Compound & Symmetry & System & Method & Remark & Result & expt. \\
\hline
orthorhombic Bi2 Hf3 Sb1 & Cmcm & - & GGA-PBEsol & - & atomic volume 23 A^3/atom & - \\
Ca3V2O8 & C2 & - & HSE06+BSE & - & E$_{b}$ (lowest direct exciton) 1.721 eV; first bright exciton energy E$_{X}$ 3.865 eV; BSE refractive index at 589 nm 2.058 & Ca3V2O8 (R3c): refractive index 1.89 (single crystal, about 2% Nd) \\
cubic Ba2 Co1 O6 Ru1 & Fm-3m & - & BLYP & - & net magnetization 0.6 μB/atom & - \\
Ti2ZrCo3 & P4/mmm & on the lattice of Hf2ZrCo3 & N12 & doubtful & net magnetization 0.3 μB/atom & - \\
rhombohedral ordered Ge$_{1.5}$Si$_{1.5}$N$_{4}$ & R3 & +3% uniaxial strain along [0001], other dimensions held & r²SCAN & - & E$_{strain}$ 13.85 meV per atom; uniaxial stress (+ tensile, − compressive) 14.19 GPa & - \\
tetragonal Au4 Ti1 & I4/m & - & GGA-PBEsol & - & formation energy from the elements -0.3 eV atom⁻¹ & - \\
BaScPd2Sb2 & P-3m1 & - & r²SCAN & - & atomic volume 25 A^3/atom & - \\
CaFe$_{4}$Sb$_{12}$ skutterudite & - & no spin & WC & - & DOS within ~0.4 eV of E$_{F}$ 0.942 states/eV per atom & - \\
ζ-V$_{4}$C$_{3}$ & - & - & vdW-DF-cx & - & atomic volume 10 A^3/atom & - \\
Co3CuSn4 & P3m1 & - & optB86b-vdW & - & DOS within ~0.2 eV of E$_{F}$ 1.079 states/eV per atom; near-E$_{F}$ spin polarization -48.06 %; largest atomic spin magnetic moment 1.622 μB & - \\
AlB4N3P2 & Fmm2 & - & rev-vdW-DF2 & - & harmonic mean of the directional hole effective masses 0.717 mₑ & - \\
cubic Al1 Mn4 Ti1 & F-43m & -4.5% biaxial strain in the (111) plane & GGA-PBEsol & - & reflectivity at 589 nm 64.03 %; refractive index at 193 nm 0.913 & - \\
tetragonal H6 Sr2 Zn1 & I4/mmm & - & r²SCAN & - & CBM effective mass 0.44 mₑ & - \\
orthorhombic Ag1 Mg1 Y2 & Ima2 & - & PET-OMAD-S (machine-learned potential) & doubtful: it relaxed to a cell whose proportions differ from the given one's by over 8% & modulus of rigidity (Hill average) 20.14 GPa; Hill-averaged Young's modulus 53.22 GPa; highest Γ-point phonon frequency of the simulation cell 255.1 cm-1; energy relative to the ordered P4mm structure 27.01 meV per atom; Poisson's ratio (Hill) 0.321; longitudinal wave velocity of the polycrystalline aggregate 3.824 km s⁻¹ & - \\
tetragonal Fe2 S6 Te1 & P4$_{2}$/mnm & at 10 GPa & HSEsol & - & calculated band gap E$_{g}$ 0.0 eV & - \\
Sr2Bi2O7 & C2/m & on the lattice of Ba2Bi2O7 & GGA-PBEsol & - & harmonic mean of the directional hole effective masses 2.622 mₑ; median optical transition energy 4.033 eV & - \\
hexagonal Co1 Cr1 Ge3 Mn3 & P6$_{3}$22 & - & MACE-MPA-0 (machine-learned potential) & - & atomic volume 14 A^3/atom & - \\
ordered MoS$_{1.5}$Te$_{0.5}$ & - & two-dimensional (2D) nanosheet & LDA (VWN) & - & CBM effective mass 0.55 mₑ & - \\
monoclinic C$_{6}$NH$_{6}$Br$_{3}$ & P2$_{1}$/m & -3% biaxial strain in the (001) plane, other dimensions held & HSE06@PBE & - & calculated band gap E$_{g}$ 4.4 eV & - \\
stillwellite-type PbBPO$_{5}$ & - & - & mBEEF & - & energy at which optical absorption first reaches 10 per micrometre 5.554 eV; reflectivity at 589 nm 9.189 %; refractive index at 589 nm 1.870; k at 589 nm 0.000; refractive index at 193 nm 2.360; k at 193 nm 0.527 & - \\
triclinic C$_{13}$H$_{12}$N$_{2}$O$_{2}$ & P-1 & +2.4% biaxial strain in the (001) plane, other dimensions held & rVV10 & - & E$_{strain}$ 0.726 meV per atom; average in-plane normal stress (+ tensile, − compressive) 0.481 GPa & - \\
monoclinic Fe1 Pt1 Sb6 & C2/m & - & PET-OMat-S (machine-learned potential) & without LO-TO splitting & highest phonon wavenumber at q = 0 (without LO–TO splitting) 275 cm-1 & - \\
tetragonal Ag1 Zn8 & I4/mmm & - & PET-OMAD-S (machine-learned potential) & - & bulk modulus 106 GPa & - \\
tetragonal Bi2 Cs2 La2 S1 & I4/mmm & - & BLYP & - & DOS within ~0.2 eV of E$_{F}$ 0.519 states/eV per atom & - \\